Calculated properties

| compound | symmetry | functional | r2SCANh band gap [eV] | difference between the direct and fundamental band gaps (r2SCANh) [eV] |
|---|---|---|---|---|
| Li₂MnCl₄ | Cmmm | r²SCANh | 4.49 | 0.00 |